First-principles data

Task: estimate the ωB97M-V/C-PCM//B3LYP-D4 with no outer waters result for the aqueous equilibrium [VF6]⁻ + F⁻ ⇌ [VF7]²⁻ (remark: the same calculation in ωB97M-V/SMD missed its lab check).
Answer: base-10 logarithm of the binding constant K at 25 °C -8.9

Q: What does ωB97M-V/C-PCM//B3LYP-D4 with no outer waters give for the reaction [Ni(H₂O)₆]²⁺ + C₂H₆O₇P₂²⁻ ⇌ [Ni(C₂H₆O₇P₂)(H₂O)₄] + 2 H₂O in aqueous solution (ligand, in any protonation state: 1-hydroxyethane-1,1-diphosphonate) (remark: the same calculation in ωB97M-V/SMD missed its lab check)?
A: The base-10 logarithm of the binding constant K at 25 °C is 24.0.